{"compound": "a-HfO2 with an OH site density of 6.7 sites/nm²", "system": "HfCl4 adsorbed on a full inhibitor layer of 1,2-ethanedithiol (bound by ethanedithiol + OH* → C2H5S2* + H2O; 3.3 per nm²), 1.19 nm² cell", "method": "transition-state theory on ωB97M-V//r²SCAN+rVV10", "remark": "not checked against measurements; one patch of a glass that a learned potential made; with estimated vibrations", "Arrhenius E_a for molecular desorption at 250 °C [eV]": 1.25, "log10 of the first-order rate constant for molecular desorption in s⁻¹ at 150 °C": 3.3, "log10 of the first-order rate constant for molecular desorption in s⁻¹ at 250 °C": 6.2, "log10 of the first-order rate constant for molecular desorption in s⁻¹ at 350 °C": 8.1}
{"compound": "Ru(0001), with a quarter layer of O in hcp hollows (2×2)", "system": "tetrakis(dimethylamido)hafnium adsorbed on a full inhibitor layer of (dimethylamino)trimethylsilane (bound by SiMe3(NMe2) → SiC3H9* + C2H6N*; 1.1 per nm²), 1.76 nm² cell, gas at 10 Pa", "method": "transition-state theory on rev-vdW-DF2//r²SCAN+rVV10", "remark": "not checked against measurements; with estimated vibrations", "log10 of the fractional coverage of physisorbed or chemisorbed intact molecules in equilibrium with the gas at 250 °C, not counting reactions": -7.9}
{"compound": "TiN(111), with a full layer of F in the places of the next N", "system": "MoOCl4 adsorbed, 0.93 nm² cell", "method": "transition-state theory on optB88-vdW//r²SCAN+rVV10", "remark": "not checked against measurements; includes a rearrangement of the surface", "Arrhenius E_a for molecular desorption at 250 °C [eV]": 0.80, "log10 of the first-order rate constant for molecular desorption in s⁻¹ at 150 °C": 8.2, "log10 of the first-order rate constant for molecular desorption in s⁻¹ at 250 °C": 10.1, "log10 of the first-order rate constant for molecular desorption in s⁻¹ at 350 °C": 11.3, "log10 of the first-order rate constant for molecular desorption in s⁻¹ at 450 °C": 12.2}
{"compound": "bare molybdenum(110)", "system": "reaction MoO2Cl2 → MoO2Cl2* (between the inhibitors) at a full inhibitor layer of octylphosphonic acid (bound by OctPO3H2 → PC8H18O3* + ½ H2; 5.9 per nm²), less one molecule per cell,, 1.54 nm² cell, gas at 10 Pa", "method": "transition-state theory on rev-vdW-DF2//r²SCAN+rVV10", "remark": "not checked against measurements; a product has no bond to the surface, and might desorb; from a constrained structure, not a true saddle; other bonds change too; the reference layer relaxed to a lower form; the top may be a constrained point on the way into the layer; with estimated vibrations", "log10 of the reverse rate constant in s⁻¹ at 400 °C": -9.2}
{"compound": "methylated amorphous SiO2 (a model of SiOCH), with 2.8 Si-CH3 and 1.4 OH per nm², carrying the product of O-H* + Mo(MeCp)(CO)2(NO) → O-Mo(CO)2(NO)* + MeCpH", "system": "H2 adsorbed, 1.45 nm² cell", "method": "rev-vdW-DF2//r²SCAN+rVV10", "remark": "not checked against measurements; one patch of a glass that a learned potential made; the slab may have a lower form", "energy change on adsorption of the intact molecule (negative if bound) [eV]": -0.01}
{"compound": "wurtzite-structure (B4) CoO(0001) with 5.7 bridging OH per nm², standing in for the native oxide of cobalt", "system": "reaction O-H* + MoO2Cl2 → O-MoO2Cl* + HCl at a full inhibitor layer of butanethiol (bound by BuSH + OH* → C4H9S* + H2O; 5.7 per nm²), less one molecule per cell,, 1.40 nm² cell, gas at 10 Pa", "method": "transition-state theory on rev-vdW-DF2//r²SCAN+rVV10", "remark": "not checked against measurements; from a constrained structure, not a true saddle; its electronic state is in doubt; the top may be a constrained point on the way into the layer; this method nearly closes the oxide's gap; with estimated vibrations", "Arrhenius activation energy of the reaction from the adsorbed state at 400 °C [eV]": 0.26, "log10 of the first-order rate constant for reaction of the adsorbed species, in s⁻¹, at 400 °C": 10.2, "log10 of the reaction probability per impingement at T = 400 °C": -3.8}
{"compound": "bare C54-TiSi2(001)", "system": "H2 adsorbed on a full inhibitor layer of acetylacetone (enol) (bound by Hacac → C5H7O2* + H*; 2.6 per nm²), 1.57 nm² cell", "method": "r²SCAN+rVV10", "remark": "the slab has a lower form", "shortest adsorbate–surface H–C distance (H of the adsorbate, C of the surface) [Å]": 2.98, "Bader net charge of the adsorbate [e]": 0.00}
{"compound": "amorphous Si3N4 with surface densities of 4.3 NH2 and 4.3 NH per nm²", "system": "reaction N-H* + Ru(tmm)(CO)3 → N-Ru(CO)3(tmm·H)* (Ru(tmm)(CO)3 = tricarbonyl(trimethylenemethane)ruthenium) at a full inhibitor layer of 1,2-ethanedithiol (bound by ethanedithiol + NH2* → C2H5S2* + NH3; 3.4 per nm²), 1.16 nm² cell", "method": "HSE06-D3(BJ)//r²SCAN+rVV10", "remark": "not checked against measurements; its edge-sharing tetrahedra may be unusually reactive; one patch of a glass that a learned potential made; the reference layer relaxed to a lower form; the slab has a lower form", "ΔE_r for forming the adsorbed products from the non-interacting reactants [eV]": 1.40}
{"compound": "bare β-Mo2N(001)", "system": "HfCl4 adsorbed, 1.44 nm² cell, gas at 10 Pa", "method": "transition-state theory on rev-vdW-DF2//r²SCAN+rVV10", "remark": "not checked against measurements; its electronic state is in doubt; r2SCAN+rVV10's magnetism here may be an artefact; the slab has a lower form", "log10 of the fractional coverage of physisorbed or chemisorbed intact molecules in equilibrium with the gas at 250 °C, not counting reactions": 0.0}
{"compound": "bare W(110)", "system": "ZrCl4 adsorbed on a full inhibitor layer of butanethiol (bound by BuSH → C4H9S* + ½ H2; 6.1 per nm²), less one molecule per cell,, 1.48 nm² cell", "method": "transition-state theory on r²SCAN+rVV10", "remark": "not checked against measurements; it binds more strongly between the inhibitors; rates may be too high at low temperature; the reference layer relaxed to a lower form; with estimated vibrations", "Arrhenius E_a for molecular desorption at 250 °C [eV]": 0.40, "log10(ν_des / s⁻¹) for desorption of the intact molecule at 250 °C": 16.4, "log10 of the first-order rate constant for molecular desorption in s⁻¹ at 150 °C": 11.5, "log10 of the first-order rate constant for molecular desorption in s⁻¹ at 250 °C": 12.5, "log10 of the first-order rate constant for molecular desorption in s⁻¹ at 350 °C": 13.1}
{"compound": "amorphous MoO3 with an OH density of 4.1 nm⁻², as a model of native Mo oxide", "system": "reaction [C5H5N]* + Ru(tmm)(CO)3 → [C5H5N]Ru(tmm)(CO)2* + CO (Ru(tmm)(CO)3 = tricarbonyl(trimethylenemethane)ruthenium) at a full inhibitor layer of pyridine (bound by pyridine → C5H4N* + H*; 2.0 per nm²), less one molecule per cell,, 1.46 nm² cell", "method": "rev-vdW-DF2//r²SCAN+rVV10", "remark": "not checked against measurements; one patch of a glass that a learned potential made", "ΔE_r for forming the adsorbed products from the non-interacting reactants [eV]": 1.36}
{"compound": "AlN(0001), with NH2 on three in four of the top Al atoms and NH3 on the rest, carrying the product of N-H* + Ru(dmpd)2 → N-Ru(dmpd)* + Hdmpd", "system": "H2 adsorbed, 1.00 nm² cell, gas at 10 Pa", "method": "transition-state theory on r²SCAN+rVV10", "remark": "not checked against measurements; the polar slab has an unscreened field; the precursor's own reaction is doubtful; the reference surface relaxed to a lower form", "log10 of the fractional coverage of physisorbed or chemisorbed intact molecules in equilibrium with the gas at 250 °C, not counting reactions": -6.8}
{"compound": "hydroxylated rutile SnO2(110) with terminal and bridging OH at 4.7 and 4.7 per nm² respectively", "system": "reaction O-H* + Ru(tmm)(CO)3 → O-Ru(CO)3(tmm·H)* (Ru(tmm)(CO)3 = tricarbonyl(trimethylenemethane)ruthenium) at a full inhibitor layer of (dimethylamino)trimethylsilane (bound by SiMe3(NMe2) + H* → SiC3H9* + C2H7N; 2.3 per nm²), less one molecule per cell,, 1.29 nm² cell, gas at 10 Pa", "method": "transition-state theory on optB88-vdW//r²SCAN+rVV10", "remark": "not checked against measurements; sensitive to the slab's thickness; with estimated vibrations", "Arrhenius activation energy of the reaction from the adsorbed state at 250 °C [eV]": 1.24, "log10 of the first-order rate constant for reaction of the adsorbed species, in s⁻¹, at 250 °C": 0.8, "log10 of the reverse rate constant in s⁻¹ at 250 °C": 2.0, "log₁₀ of the forward reaction rate per surface site (s⁻¹) at 250 °C, back reaction ignored": -5.2}
{"compound": "bare rhodium(111)", "system": "MoCl5 adsorbed on a full inhibitor layer of aniline (bound by aniline → C6H6N* + ½ H2; 3.0 per nm²), less one molecule per cell,, 0.99 nm² cell", "method": "transition-state theory on optB88-vdW//r²SCAN+rVV10", "remark": "not checked against measurements; its electronic state is in doubt; r2SCAN+rVV10's magnetism here may be an artefact; with estimated vibrations", "Arrhenius E_a for molecular desorption at 400 °C [eV]": 2.58, "log10 of the first-order rate constant for molecular desorption in s⁻¹ at 250 °C": -6.5, "log10 of the first-order rate constant for molecular desorption in s⁻¹ at 400 °C": -0.9, "log10 of the first-order rate constant for molecular desorption in s⁻¹ at 550 °C": 2.6}
{"compound": "a-Ta2O5 with an OH site density of 4.7 sites/nm²", "system": "reaction Ru(tmm)(CO)3 → Ru(tmm)(CO)2* + CO (Ru(tmm)(CO)3 = tricarbonyl(trimethylenemethane)ruthenium) at a full inhibitor layer of butylphosphonic acid (bound by BuPO3H2 + OH* → PC4H10O3* + H2O; 4.7 per nm²), 1.27 nm² cell", "method": "r²SCAN+rVV10", "remark": "not checked against measurements; a structure isn't fully relaxed; from a constrained structure, not a true saddle; one patch of a glass that a learned potential made; other bonds change too; the inhibitors move aside, over an unknown barrier; the slab has a lower form", "apparent activation energy relative to the separated reactants [eV]": 9.21, "E_a from the adsorbed state [eV]": 9.76, "transition-state energy difference between the inhibited and uninhibited surfaces (inhibited − uninhibited, each at its best site) [eV]": 8.52}
{"compound": "bare Co(0001)", "system": "reaction Ru(EtCp)2 → Ru(EtCp)* + EtCp* (Ru(EtCp)2 = bis(ethylcyclopentadienyl)ruthenium) at a full inhibitor layer of butylphosphonic acid (bound by BuPO3H2 → PC4H10O3* + ½ H2; 5.4 per nm²), less one molecule per cell,, 1.47 nm² cell, gas at 10 Pa", "method": "transition-state theory on r²SCAN+rVV10", "remark": "not checked against measurements; a surface atom is drawn up, over an unknown barrier; from a constrained structure, not a true saddle; with estimated vibrations", "log10(A / s⁻¹) for the reaction from the adsorbed state at 250 °C": 13.1, "log10 of the first-order rate constant for reaction of the adsorbed species, in s⁻¹, at 250 °C": -39.7}
{"compound": "amorphous WO3 with 4.1 OH per nm² (a model of tungsten's native oxide), carrying the product of O-H* + Mo(NtBu)2(NMe2)2 → O-Mo(NtBu)2(NMe2)* + HNMe2", "system": "reaction Mo(NtBu)2(NMe2)* + H2 → MoH(NtBu)2* + HNMe2, 1.46 nm² cell, gas at 10 Pa", "method": "transition-state theory on rev-vdW-DF2//r²SCAN+rVV10", "remark": "not checked against measurements; one patch of a glass that a learned potential made; the precursor's own reaction is doubtful", "log10 of the net rate per site in s⁻¹ at 150 °C, ignoring competing reactions": -13.0, "log10 of the net rate per site in s⁻¹ at 250 °C, ignoring competing reactions": -10.0, "log10 of the net rate per site in s⁻¹ at 350 °C, ignoring competing reactions": -7.9, "log10 of the net rate per site in s⁻¹ at 450 °C, ignoring competing reactions": -6.5}
{"compound": "NH2/H-terminated Si(100)-(2×1) (one of each per dimer, all NH2 on the same side of the dimer row)", "system": "reaction Si-H* + Ru(tmm)(CO)3 → Si-Ru(CO)3(tmm·H)* (Ru(tmm)(CO)3 = tricarbonyl(trimethylenemethane)ruthenium) at a full inhibitor layer of butanethiol (bound by BuSH + NH2* → C4H9S* + NH3; 3.4 per nm²), 1.18 nm² cell, gas at 10 Pa", "method": "transition-state theory on r²SCAN+rVV10", "remark": "not checked against measurements; an unconfirmed saddle; with estimated vibrations", "Arrhenius activation energy of the reaction from the adsorbed state at 250 °C [eV]": 1.79, "log10(A / s⁻¹) for the reaction from the adsorbed state at 250 °C": 12.3, "log10 of the first-order rate constant for reaction of the adsorbed species, in s⁻¹, at 250 °C": -4.9, "log10 of the reverse rate constant in s⁻¹ at 250 °C": 2.8, "log₁₀ of the forward reaction rate per surface site (s⁻¹) at 250 °C, back reaction ignored": -14.8}
{"compound": "bare Cu(111)", "system": "reaction HfCp(NMe2)3 → Hf(C5H5)(NMe2)2* + NMe2* (HfCp(NMe2)3 = (cyclopentadienyl)tris(dimethylamido)hafnium) at a full inhibitor layer of thiophene (bound by thiophene → C4H3S* + ½ H2; 4.7 per nm²), 1.48 nm² cell", "method": "optB88-vdW//r²SCAN+rVV10", "remark": "not checked against measurements; from a constrained structure, not a true saddle; the inhibitors move aside, over an unknown barrier", "apparent activation energy relative to the separated reactants [eV]": 2.77, "E_a from the adsorbed state [eV]": 3.59, "transition-state energy difference between the inhibited and uninhibited surfaces (inhibited − uninhibited, each at its best site) [eV]": 3.16}
{"compound": "bare platinum(111)", "system": "reaction C6H17N2Si* → CH2* + C5H15N2Si* at a full inhibitor layer of bis(dimethylamino)dimethylsilane (bound by SiMe2(NMe2)2 → SiC6H17N2* + ½ H2; 1.2 per nm²), 1.67 nm² cell", "method": "transition-state theory on r²SCAN+rVV10", "remark": "this method missed its lab check on layers' densities and losses; with estimated vibrations", "forward activation energy from the Arrhenius equation at 250 °C [eV]": 1.22, "forward Arrhenius parameter lg(A/s⁻¹) at 250 °C": 13.5, "log10 k_fwd (k_fwd in s⁻¹) at 250 °C": 1.8, "log₁₀ of the forward reaction rate per surface site (s⁻¹) at 250 °C, back reaction ignored": 1.8}
{"compound": "bare amorphous Al2O3", "system": "reaction Ru(tmm)(CO)3 → Ru(tmm)(CO)2* + CO (Ru(tmm)(CO)3 = tricarbonyl(trimethylenemethane)ruthenium) at a full inhibitor layer of aniline (bound by aniline → C6H6N* + H*; 2.7 per nm²), less one molecule per cell,, 1.11 nm² cell, gas at 10 Pa", "method": "transition-state theory on optB88-vdW//r²SCAN+rVV10", "remark": "not checked against measurements; an unconfirmed saddle; one patch of a glass that a learned potential made; with estimated vibrations", "log10 of the net rate per site in s⁻¹ at 150 °C, ignoring competing reactions": -10.0, "log10 of the net rate per site in s⁻¹ at 250 °C, ignoring competing reactions": -7.9, "log10 of the net rate per site in s⁻¹ at 350 °C, ignoring competing reactions": -6.6}
{"compound": "bare Cu(110) versus amorphous SiO2 with 4.1 OH per nm²", "system": "initial uptake of tricarbonyl(trimethylenemethane)ruthenium with no inhibitor, precursor at 10 Pa", "method": "transition-state theory on rev-vdW-DF2//r²SCAN+rVV10 (no better than guessing on published processes)", "remark": "this method missed its lab check on sticking probabilities; first steps on ideal surfaces, not a film's selectivity; one patch of a glass that a learned potential made; the reference surface relaxed to a lower form; the slab has a lower form; this approach missed its lab check on selectivity; uptake on Cu(110) may be too high", "log10 of the uptake rate ratio of Cu(110) to SiO2 at 150 °C": 8.7}
{"compound": "amorphous TiO2 with 4.1 OH per nm², carrying the product of Ru(acac)2(CO)2 → Ru(acac)2(CO)* + CO", "system": "reaction Ru(acac)2(CO)* + H2 → RuH(acac)(CO)* + Hacac, 1.46 nm² cell", "method": "r²SCAN+rVV10", "remark": "one patch of a glass that a learned potential made", "Bader charge of the reacting Ru atom at the transition state [e]": 1.24}